At the DD-r²SCAN level, Ge on Zn's site in zinc-blende ZnS in F-43m (net spin 1 μB at charge +1 and 0 μB at charge 0) (remark: from an extrapolated curve; such barriers missed their lab check, and real ones can be far lower) shows a classical capture barrier from the configuration-coordinate curves (electron capture at charge +1) of 0.62 eV.

According to DFT (r2SCAN), La$_{\mathrm{Zr}}$ in zirconium silicate in I4$_1$/amd (N↑ − N↓ equivalent to 1 μB at q = 0 and 0 μB at q = -1) (remark: depends on the cell's size; less sure for a partly filled level; from an extrapolated curve; such barriers missed their lab check, and real ones can be far lower) has a classical capture barrier from the configuration-coordinate curves (hole capture at charge -1) of 0.04 eV and a Marcus capture barrier (hole capture at charge -1) of 0.04 eV.

According to HISS, a vanadium substitutional on Zn in wurtzite zinc oxide (N↑ − N↓ equivalent to 1 μB at q = +2 and 2 μB at q = +1) (remark: such barriers missed their lab check, and real ones can be far lower) has a classical capture barrier from the configuration-coordinate curves (electron capture at charge +2) of 0.08 eV, a Marcus capture barrier (electron capture at charge +2) of 0.09 eV, a classical capture barrier from the configuration-coordinate curves (hole capture at charge +1) of 0.01 eV and a Marcus capture barrier (hole capture at charge +1) of 0.01 eV.

At the HISS level, Mg$_{\mathrm{Hf}}$–H$_{\mathrm{i}}$ in monoclinic hafnia (net magnetization 1 μB (q = -2), 0 μB (q = -3), metastable geometry for q = -2) (remark: one charge is never the lowest (negative U); the pair isn't bound at some charges; one vibration describes it poorly; the carrier changes its orbital on the way; such barriers missed their lab check, and real ones can be far lower) shows a classical capture barrier from the configuration-coordinate curves (electron capture at charge -2) of 0.33 eV and a Marcus capture barrier (electron capture at charge -2) of 0.00 eV.

At the DFT (r2SCAN) level, Fe$_{\mathrm{Hf}}$ in zircon-type hafnium silicate (N↑ − N↓ equivalent to 6 μB at q = 0 and 5 μB at q = -1) (remark: the spin is unsure; from an extrapolated curve; such barriers missed their lab check, and real ones can be far lower) shows a classical capture barrier from the configuration-coordinate curves (hole capture at charge -1) of 0.04 eV and a Marcus capture barrier (hole capture at charge -1) of 0.04 eV.

According to DD-r²SCAN, Se$_{\mathrm{O}}$ in monoclinic zirconium dioxide in P2$_1$/c (3-fold Zr-coordinated O site, mean distance 2.09 Å, total magnetic moment 1 μB for q = +3 and 0 μB for q = +2) (remark: it has rearranged away from the named sites; one charge is never the lowest (negative U); the host also self-traps holes; such barriers missed their lab check, and real ones can be far lower) has a classical capture barrier from the configuration-coordinate curves (hole capture at charge +2) of 0.17 eV and a Marcus capture barrier (hole capture at charge +2) of 0.11 eV.

At the hybrid DFT (HSE06) level, F$_{\mathrm{i}}$ in alpha-quartz silica in P3$_2$21 (N↑ − N↓ equivalent to 1 μB at q = 0 and 0 μB at q = -1) (remark: such barriers missed their lab check, and real ones can be far lower) shows a classical capture barrier from the configuration-coordinate curves (hole capture at charge -1) of 0.32 eV and a Marcus capture barrier (hole capture at charge -1) of 0.02 eV.

At the HISS level, Fe$_{\mathrm{Al}}$ in rhombohedral LAO in R$\bar{3}$c (N↑ − N↓ equivalent to 5 μB at q = 0 and 4 μB at q = -1) (remark: from an extrapolated curve; such barriers missed their lab check, and real ones can be far lower) shows a classical capture barrier from the configuration-coordinate curves (electron capture at charge 0) of 0.27 eV.